Calculated properties

Pd8BiSe2 (space group P-1) / DFT-r2SCAN / free-carrier plasma frequency: 3.18 eV / root-mean-square Fermi velocity: 3.82 ×10⁵ m/s / ρ0 × λ: 19.7 ×10⁻¹⁶ Ω m² / smallest principal plasma frequency: 2.82 eV / maximum plasma frequency: 3.59 eV / resistivity × MFP along the best axis: 15.4 ×10⁻¹⁶ Ω m²
In₅Pt₂Sc₄ (space group P2/m) / DFT-r2SCAN / free-carrier plasma frequency: 4.13 eV / root-mean-square Fermi velocity: 5.19 ×10⁵ m/s / ρ0 × λ: 16.6 ×10⁻¹⁶ Ω m² / smallest principal plasma frequency: 2.62 eV / maximum plasma frequency: 5.66 eV / resistivity × MFP along the best axis: 9.20 ×10⁻¹⁶ Ω m²
TlAg2PtBr8 (space group P-1) / r2SCAN+rVV10 / free-carrier plasma frequency: 1.56 eV / root-mean-square Fermi velocity: 3.37 ×10⁵ m/s / ρ0 × λ: 70.8 ×10⁻¹⁶ Ω m² / smallest principal plasma frequency: 0.37 eV / maximum plasma frequency: 2.64 eV / resistivity × MFP along the best axis: 24.8 ×10⁻¹⁶ Ω m²
NbHfCAs (space group P-6m2) / DFT-r2SCAN / free-carrier plasma frequency: 2.20 eV / root-mean-square Fermi velocity: 3.71 ×10⁵ m/s / ρ0 × λ: 45.5 ×10⁻¹⁶ Ω m² / smallest principal plasma frequency: 2.05 eV / maximum plasma frequency: 2.27 eV / resistivity × MFP along the best axis: 42.0 ×10⁻¹⁶ Ω m²
MnCr₂C (space group Cmcm) / DFT-r2SCAN / free-carrier plasma frequency: 2.45 eV / root-mean-square Fermi velocity: 1.74 ×10⁵ m/s / ρ0 × λ: 15.7 ×10⁻¹⁶ Ω m² / smallest principal plasma frequency: 1.59 eV / maximum plasma frequency: 2.88 eV / resistivity × MFP along the best axis: 11.5 ×10⁻¹⁶ Ω m²
Cu₄BaSe₄ (space group I4/m) / DFT-r2SCAN / free-carrier plasma frequency: 2.44 eV / root-mean-square Fermi velocity: 2.48 ×10⁵ m/s / ρ0 × λ: 21.7 ×10⁻¹⁶ Ω m² / smallest principal plasma frequency: 2.03 eV / maximum plasma frequency: 3.10 eV / resistivity × MFP along the best axis: 13.7 ×10⁻¹⁶ Ω m²
NbV4Ga (space group Cmmm) / DFT-r2SCAN / free-carrier plasma frequency: 2.38 eV / root-mean-square Fermi velocity: 1.96 ×10⁵ m/s / ρ0 × λ: 19.1 ×10⁻¹⁶ Ω m² / smallest principal plasma frequency: 2.15 eV / maximum plasma frequency: 2.52 eV / resistivity × MFP along the best axis: 16.4 ×10⁻¹⁶ Ω m²
Sc3ZnN (space group Cmcm) / DFT-r2SCAN / free-carrier plasma frequency: 2.67 eV / root-mean-square Fermi velocity: 2.75 ×10⁵ m/s / ρ0 × λ: 21.0 ×10⁻¹⁶ Ω m² / smallest principal plasma frequency: 1.44 eV / maximum plasma frequency: 3.73 eV / resistivity × MFP along the best axis: 12.1 ×10⁻¹⁶ Ω m²